DFT results

At the DFT-LDA level, the (010) surface of Ba2 Se1 Te1 in Pmmn, no. 59 (16.9 Å slab) shows a calculated minimum direct energy gap of 1.502 eV.
According to HSE06 hybrid DFT, the (110) surface of Ca3 La1 Mg4 in P4/mmm, no. 123 (5.5 Å slab) has a workfunction of 3.06 eV.
At the vdW-DF level, Al1 As2 B3 P2 in P3m1, no. 156 (remark: doubtful: it includes the strain energy of another functional's geometry) shows an E_f of -0.07 eV atom⁻¹.
According to DFT-LDA, the (010) surface of Fe1 P1 Re1 in Pnma, no. 62 (3.7 Å slab) has a density of states within about 0.2 eV of the Fermi energy of 1.240 states/eV per atom, a spin polarization around the Fermi energy of -51.55 % and a largest local magnetic moment (spin contribution) of 2.318 μ_B.